Simulation summary

monoclinic Y<sub>4</sub>AsC<sub>2</sub>Se (space group P2/m, No. 10) was studied in LDA, where its computed band gap equals 0.00 eV.